Calculated properties

CrPTe₃ (space group C2/m) (ε_biax = -2% in the (001) plane) was studied in rev-vdW-DF2, where its unit-cell edge length a equals 6.726 Å, its b equals 11.49 Å, its c-axis lattice parameter equals 7.185 Å, its theoretical density equals 5.867 g/cc, its average distance from each atom to its closest neighbor equals 2.553 Å and its distance from chromium to the closest atom in its first coordination shell equals 2.698 Å.
Within r2SCAN+rVV10, CrBO₄ (space group I-4) is found to have an effective mass of electrons of 3.84 m_0.
HfTeSe4 (space group P2/m) was studied in rVV10, where its mean atomic volume equals 27.5 Å^3/atom.
Within TM, ilmenite NiTiO₃ (space group R-3) is found to have a calculated Eg (direct) of 1.879 eV.
Within HSEsol, Ru₂FeNiAl₄ (space group P4mm) (remark: doubtful: the k-mesh, or the interpolation on it, may be too coarse) is found to have a N(E) within ~0.2 eV of EF of 0.211 states/eV per atom and a degree of spin polarisation around EF of 4.97 %.
CoPt3Al2 (space group P4mm) was studied in MACE-MPA-0 (machine-learned potential), where its elastic stiffness c44 equals 48.75 GPa, its ν (Hill average) equals 0.369, its longitudinal wave speed cL in a polycrystal equals 4.173 km/s, its polycrystalline transverse sound velocity equals 1.901 km/s and its Debye temperature from elastic constants equals 264.4 K.
Within SCAN+rVV10, MgCN₂ (space group R-3m) is found to have a hole conductivity effective mass (directional harmonic mean) of 1.161 m_0.
Within PBEsol+DMFT, Rh4NiCu (space group P3m1) (-1.6% uniaxial strain along [0001]) is found to have a maximum PM-phase persistent d-shell moment of 0.316 μB, an instantaneous d-shell moment (maximum over sites) of 1.308 μB and a quasiparticle mass renormalisation of 1.429.